Simulation summary

[B2GP-PLYP-D3(BJ)//ωB97X-D3(BJ)] reaction SiF2(NH2)(g) + e⁻ → SiF2⁻(g) + NH2(g) (remark: not checked against measurements): thermodynamic threshold energy at 0 K = 2.31 eV
[DFT-HSE06] diamond cubic Si, Ga–C complex (Ga_Si–C_i), charge 0, spin 1/2, about C2v symmetry, nucleus: Si with 4 Si at 2.35 to 2.36 Å, 8.95 Å from the atom with the most spin, mean of 4 alike: net spin within the atom's Voronoi cell = 0.003 electrons
[r2SCAN-D4//ωB97X-D3(BJ)] gas-phase dissociative electron attachment e⁻ + Se(iPr) → Se + iPr⁻ (remark: not checked against measurements): thermodynamic threshold energy at 0 K = 2.86 eV
[LC-ωPBE-D3(BJ)/SMD//B3LYP-D4 with no outer waters] [Ni(NH3)3(H2O)3]²⁺(aq) + NH3(aq) ⇌ [Ni(NH3)4(H2O)2]²⁺(aq) + H2O (remark: the same calculation in ωB97M-V/SMD missed its lab check; the method's mean absolute error on like measurements is 8.8 log units): log10 of the stability constant at 25 °C = 4.7